Calculated properties

HISS run on Sr2Ir3AgSn4 (P-4m2), neutral Ag-on-Sn antisite (site 1 of 3), 30-atom cell finished: electronic density of states near the Fermi level (within about 0.4 eV) = 0.471 states/eV per atom
vdW-DF3-opt1 run on hexagonal ZnV2N (#194), N_{Zn}[0] center, supercell size: 32 atoms finished: electronic density of states near the Fermi level (within about 0.4 eV) = 0.658 states/eV per atom
HSE06 run on tetragonal Cr2WNb (#123), V_{Cr}[0] center, supercell size: 32 atoms finished: electronic density of states near the Fermi level (within about 0.4 eV) = 0.592 states/eV per atom
r2SCAN+SOC run on orthorhombic MoTiHfC2N (#44) finished: electronic density of states near the Fermi level (within about 0.4 eV) = 0.353 states/eV per atom
MS-B86bl run on cubic Ag4MgCa (#216), Li_{Mg} center, 1 in every 4 substituted finished: electronic density of states near the Fermi level (within about 0.4 eV) = 0.446 states/eV per atom
TASK run on monoclinic ReSn3Se8 (#8) finished: electronic density of states near the Fermi level (within about 0.4 eV) = 0.274 states/eV per atom
AM05 run on rutile-type RuO2 finished: electronic density of states near the Fermi level (within about 0.4 eV) = 0.680 states/eV per atom
r²SCAN run on rhombohedral Fe2Ce5B6 (#166), V_{Ce}[0] center (17-fold site), supercell size: 52 atoms (remark: doubtful: this method may have relaxed the cell to another structure than the given one) finished: electronic density of states near the Fermi level (within about 0.4 eV) = 1.059 states/eV per atom
HSE06 run on hexagonal ZrMg14Ca (#187), Zr_{Mg}[0] center (next to 10 Mg and 2 Zr), supercell size: 32 atoms finished: electronic density of states near the Fermi level (within about 0.4 eV) = 0.500 states/eV per atom
HSE06 run on monoclinic Ga2PtRh3 (#10), Ga_{Pt}[0] center, supercell size: 24 atoms finished: electronic density of states near the Fermi level (within about 0.4 eV) = 0.439 states/eV per atom
r²SCAN run on Ag2TeSe4 (Pbam) finished: electronic density of states near the Fermi level (within about 0.4 eV) = 0.409 states/eV per atom
r²SCAN run on tetragonal RhLaAsO (#129), Sb_{As} center, 1 in every 8 substituted finished: electronic density of states near the Fermi level (within about 0.4 eV) = 0.455 states/eV per atom